Task: estimate the GGA-PBE result for WTiO4 [Cmmm] (remark: without LO-TO splitting).
Answer: maximum zone-center phonon frequency (no LO-TO splitting) 658 cm^-1

Task: estimate the GGA-PBEsol result for a (111)-oriented film of Co (~8 Å thick, outermost Co replaced by Au).
Answer: average distance from each atom to its closest neighbor 2.405 angstrom, distance between the outermost atomic planes 6.888 angstrom and substituent–host nearest-neighbor distance in the film 2.872 angstrom

Task: estimate the optB86b-vdW result for the (11-20) surface of Ba2OS [R-3m] (4.1-Å-thick slab).
Answer: electron affinity χ 1.95 eV

Q: What does GGA-PBE give for the (110) surface of NiCu2 [Fm-3m] (11.4 Å film)?
A: The work function φ is 4.78 eV.

Task: estimate the r2SCAN meta-GGA result for a (100)-oriented film of YMnAl (~10 Å thick, indexed on the ordered crystal's axes, outermost Al replaced by Pb) (remark: doubtful).
Answer: work function φ 3.77 eV

Q: What does SevenNet-l3i5 (machine-learned potential) give for TlInP2 [R3m]?
A: The V/N is 27.2 Å³/atom.

Task: estimate the GGA-PBE result for a neutral V_Te center (site 3 of 5) in Sc2AuGaTe5 [P3m1] (36-atom supercell).
Answer: D(E) averaged from about 0.4 eV below to about 0.4 eV above EF 0.322 states/eV per atom

Task: estimate the GGA-PBEsol result for Cs3Ba [Fm-3m] (remark: doubtful: the cell and its end members may not have kept one structure).
Answer: mixing energy relative to Ba and Cs in the Im-3m structure 161.9 meV per atom

Q: What does MACE-MPA-0 (machine-learned potential) give for SnZrSi2O8 [Pmmm]?
A: The V/N is 10.6 Å³/atom.

Task: estimate the GGA-PBEsol result for Ta4Nb4C5P3 [Cm].
Answer: V/N 13.1 Å³/atom

Task: estimate the GGA-PBEsol result for an O_C center in HfC [I4/mmm] (1-in-16 doping, with +1% equibiaxial strain parallel to (001)) (remark: doubtful).
Answer: ΔE_sub -4.40 eV

Q: What does r²SCAN+D3(BJ) give for a two-dimensional crystal of Ga2TeSe [P-3m1] (1 ML)?
A: The mh* (harmonic average over directions) is 0.203 m_0.

Q: What does GGA-PBE give for the (010) surface of LaLuO3 [P21/m] (5.6-Å-thick slab)?
A: The average distance from each atom to its closest neighbor is 2.178 angstrom, the film thickness measured between the outermost atomic centers is 4.208 angstrom and the shortest nearest-neighbor distance is 2.098 angstrom.

Q: What does GGA-PBE give for the (010) surface of ScMnNi2P2 [Pmc21] (20.6 Å film)?
A: The work function φ is 2.71 eV.

Task: estimate the GGA-PBE result for a Ti_Sc center (site 2 of 2) in Sc4In3N7 [R-3m] (Ti doping level: 25%) (remark: doubtful).
Answer: cell spin magnetic moment 0.156 μB and maximum site-projected spin moment 0.092 μB

Task: estimate the GGA-PBE result for the (11-20) surface of CuZnSe2 [R3m] (5.8 Å film).
Answer: theoretical band gap 0.00 eV

Q: What does r2SCAN meta-GGA give for YZrRu2Cu2 [P3m1]?
A: The D(E) averaged from about 0.4 eV below to about 0.4 eV above EF is 0.824 states/eV per atom.

Task: estimate the BLYP result for B1 ZrN.
Answer: D(E) averaged from about 0.2 eV below to about 0.2 eV above EF 0.342 states/eV per atom and mean carrier speed at the Fermi energy 9.960 10⁵ m/s

Q: What does PBE+D3(BJ) give for a two-dimensional crystal of MgSn2O3 [Cmc21] (2-layer stack)?
A: The electron affinity χ is 3.72 eV.

Q: What does RPBE give for the (100) surface of LaPd2As2 [I4/mmm] (12.7 Å film)?
A: The D(E) averaged from about 0.2 eV below to about 0.2 eV above EF is 0.380 states/eV per atom.

Task: estimate the r2SCAN meta-GGA result for Ti2WNbSi4 [Pmm2].
Answer: D(E) averaged from about 0.4 eV below to about 0.4 eV above EF 0.459 states/eV per atom

Q: What does PBE+D3(BJ) give for a neutral W_Ta center in TaWS4 [P-6m2] (24-atom cell, chemical potentials of the pure elements)?
A: The formation enthalpy is 0.61 eV.

Task: estimate the GGA-PBEsol result for Ti2N2O [Cmc21].
Answer: E_form -1.90 eV atom⁻¹

Q: What does DFT-LDA give for a Ga_Al center in AlN (1 of 18 replaced)?
A: The theoretical maximum gap around the Fermi energy is 4.087 eV and the theoretical energy gap between occupied and unoccupied states is 4.087 eV.
Experimentally, undoped AlN (2H, P63mc) has a band gap of 6.2 eV (direct).